First-principles data

Calculations on CoSi2 in Fm-3m (fluorite-type structure, in uniaxial strain normal to (110), lateral lattice held) with DFT (PBEsol) (remark: past the first instability in r2SCAN) yield a true tensile stress (at 33% tensile strain) of 31.1 GPa.
With hybrid DFT (HSE06), we obtain for a carbon interstitial defect adjacent to a carbon interstitial defect (C(i)–C(i)) in diamond cubic Si in Fd-3m (charge -1, spin 1/2, about Cs symmetry, nucleus: Si with 4 Si at 2.32 to 2.36 Å, 3.14 Å from the atom with the most spin, mean of 2 alike) (remark: the isotropic part lacks core polarization) an isotropic ²⁹Si hyperfine coupling a of -39.0 MHz and an axial ²⁹Si hyperfine coupling b (A∥ = a + 2b) of -4.37 MHz.
Calculations on atomic F on the Si-terminated C54-TiSi2(111) surface (axes a < b < c, 1.5 F atoms/nm², most stable site) with BEEF-vdW on rescaled rev-vdW-DF2 geometries (remark: the same calculation in rev-vdW-DF2 missed its lab check on pure metals; the clean surface is partly reconstructed) yield an adsorption energy (F taken from gaseous HF minus ½ H2, negative if exothermic) of -1.18 eV.
Calculations on a surface Al atom (bonded to 6 Ni and 4 Al, and to N of the adsorbate; level with the adsorbate-free surface's top heavy atom; one of 2 alike) beside adsorbed atomic N on clean NiAl(110) (coverage 1.08 × 10¹⁴ cm⁻²) with RPBE ΔSCF on r²SCAN+rVV10 geometries (remark: its lab check passed, but had no case like this; a bond of the surface opens) yield a core-level Al 2p3/2 binding-energy shift (relative to the substrate's own line) of 0.46 eV.
With r²SCAN-D4//ωB97X-D3(BJ), we obtain for the reactant complex of the gas-phase oxidative addition Ir(MeCp) + HCl → IrH(MeCp)Cl (triplet) (remark: not checked against measurements; strong spin-orbit coupling is left out) an enthalpy at 298 K relative to the separated reactants of -87.5 kJ/mol.
Calculations on an adlayer of dmap on Cu(111) (1.41 nm² cell, dmap: 1-dimethylamino-2-propoxide) with optB88-vdW//rev-vdW-DF2 (remark: not checked against measurements; the surface itself rearranges; a forced packing, past saturation) yield a mean formation energy per adsorbate (5.7 per nm², against CH4(g), H2O(g), NH3(g) and H2(g)) of 5.26 eV.
Calculations on the heterogeneous reaction IrF6(gas) + 3 H2(gas) → Ir(solid) + 6 HF(gas) with r²SCAN+rVV10//rev-vdW-DF2 (remark: this method missed its lab check, putting depositions too far uphill) yield an electronic reaction energy of -5.90 eV, a reaction free energy with each gas at 1 bar (200 °C) of -7.11 eV, a reaction free energy with each gas at 1 bar (300 °C) of -7.44 eV and a reaction free energy with each gas at 1 bar (400 °C) of -7.76 eV.
Calculations on Sn2Li5 in R-3m (structure optimized with r2SCAN) with r²SCAN + Boltzmann transport with a constant mean free path (remark: this method missed its lab check) yield an ordinary weak-field Hall coefficient at 295 K (negative if electron-like) (field along a) of 2.90 ×10⁻¹⁰ m³/C, an ordinary weak-field Hall coefficient at 295 K (negative if electron-like) (field along c) of 2.27 ×10⁻¹⁰ m³/C and an ordinary weak-field Hall coefficient at 295 K (negative if electron-like) (averaged over directions) of 2.69 ×10⁻¹⁰ m³/C.
Calculations on the reaction Zr(OiPr)2* + 2 F* → Zr vacancy + ZrF2(OiPr)2(g) at a top Zr atom (originally bonded to 6 F) on (100) crystal plane of beta-phase ZrF4, as a surface (cell area 1.54 nm²) with HSE06-D3(BJ)//r²SCAN+rVV10 (remark: not checked against measurements; a state may be metastable) yield a desorption energy of the etch product of 3.86 eV.
Calculations on initially bare anatase TiO2(101), after replacing 3.4 O per nm² by 2 Br each (1.16 nm² cell) with r²SCAN+rVV10 yield a mean Bader charge (added Br bonded to 2 Ti) of -0.52 e and a mean Br-Ti bond length (added Br bonded to 2 Ti) of 2.594 Å.
Calculations on fluorinated bixbyite In2O3(111) (3.4 bridging F/nm²) after adsorption of 1.1 HF/nm² (cell area 1.78 nm²) with r²SCAN+rVV10 (remark: a rebuilt layer, which a real surface needn't reach) yield a mean Bader charge (added F bonded to 1 In) of -0.75 e and a mean F-In bond length (added F bonded to 1 In) of 2.024 Å.
With DFT (PBEsol), we obtain for AlB2 in P6/mmm (remark: not checked against measurements) an electron-phonon coupling constant λ of 0.427, a transport electron-phonon coupling constant λ_tr (along a) of 0.371, a transport electron-phonon coupling constant λ_tr (along c) of 0.473 and a logarithmic average phonon energy ω_log of 47.8 meV.